At the PET-OMat-S (machine-learned potential) level, hexagonal Sc$_2$GaBi$_3$ in #187 (remark: without LO-TO splitting) shows a top zone-centre optical mode of 222 1/cm. According to rev-vdW-DF2, cubic Ni$_2$MnGa in #225 (+4.5% equibiaxial strain in (111)) has a net magnetic moment μ of 1.01 μ_B/atom. In the lab, unstrained Ni2MnGa (Fm-3m) shows a saturation moment per atom of 1.05 μB. At the PET-OMat-S+D3(BJ) (machine-learned potential) level, trigonal ordered InSe$_{0.5}$S$_{0.5}$ in #156 (ordered, space group P3m1, 17% unlike pairs) shows an average volume per atom of 27.8 A^3/atom. According to PET-OMat-S (machine-learned potential), tetragonal ScTaGe$_2$Te$_2$ in #99 has a polycrystalline shear modulus in the Voigt-Reuss-Hill approximation of 53.27 GPa, a Young's modulus (Voigt–Reuss–Hill average) of 131.8 GPa, an elastic stiffness constant C$_{11}$ of 138.3 GPa, an elastic stiffness constant C$_{12}$ of 59.18 GPa, an elastic stiffness constant C$_{13}$ of 60.42 GPa and an elastic stiffness constant C$_{33}$ of 118.2 GPa. According to DFT-r2SCAN, CsCl-type AlRu has a density of states N(E) averaged over approximately E$_F$ ± 0.2 eV of 0.772 states/eV per atom. According to DFT-PBEsol, LiNiO2 in R-3m (at 10 GPa) has a D$_{calc}$ of 5.239 g/cc, an average nearest-neighbour interatomic distance of 1.952 Å and an average distance from the Ni site to its 4 nearest neighbors of 1.925 Å. In experiments on LiNiO2 (layered, R-3m) at ambient pressure, the density is 4.8 g/cm³ (theoretical (crystallographic) density). According to DFT-PBE, orthorhombic Mn$_3$Fe$_9$Co$_4$ in #47 (+0.75% axial strain in the [001] direction) has a first-shell Co bond distance (max.) of 2.462 Å and a strain averaged over the two transverse directions of -0.271 %. At the DFT-PBE level, MoP in P-6m2 shows a unit-cell parameter a of 3.242 Å, a lattice parameter c of 3.193 Å, a D$_{calc}$ of 7.250 g/cc, an average nearest-neighbour interatomic distance of 2.460 Å, a d$_{min}$(Mo–first shell) of 2.460 Å and a first-shell Mo bond distance (max.) of 2.460 Å. As measured, it has a = 3.23, c = 3.207 Å (WC type, hexagonal) and a density of 7.34 g/cm³.